| Compound | Space group | Method | Remark | Result |
|---|---|---|---|---|
| Zn4Ta2O9 | P-3c1 | Boltzmann equation in the hybrid HSE06 | - | wave-like tunneling fraction of κL at 300 K from the Boltzmann transport equation with HSE06 24.38 %; anisotropy factor κ_lat(max)/κ_lat(min) at T = 300 K from the BTE with the HSE06 hybrid functional 1.14; lattice thermal conductivity along the least conductive direction at 300 K (BTE, HSE06) 2.67 W/m-K; average fractional linewidth Γ/ω at T = 300 K from the HSE06 phonon BTE 4.77 %; average lattice thermal conductivity at 300 K (HSE06) 2.79 W/m-K |
| AsF5 | P63/mmc | r2SCAN+D4 | - | modulus of elasticity in shear 5 GPa; E 14 GPa |
| gamma-CuMoO4 | - | HSE06, on the structure from r2SCAN+U, of the electrons alone, at long wavelengths | - | n_max − n_min 0.311; refraction index 2.096 |
| K2NiF4-type CaNdAlO4 | I4mm | G₀W₀@r2SCAN | 4f levels left out | calculated smallest direct gap from G₀W₀, neglecting the electron–hole interaction 6.16 eV |